Calculated properties

r²SCAN ΔSCF predicts that the beryllium–arsenic complex (Be$_{i}$–As$_{N}$) in wurtzite GaN (P6$_{3}$mc) (charge +2, atom: Be with 3 N at 1.71 Å and 6 Ga at 2.27 to 2.59 Å, part of the defect) (remark: such values missed their lab check, which had only other elements; functionals differ on Be's initial-state shifts) has a Be 1s BE shift due to initial-state effects, relative to the Be-on-Ga defect at q = -1 of 3.12 eV and a final-state relaxation contribution to the Be 1s BE shift (reference: Be on the Ga sublattice at charge -1) of -0.15 eV.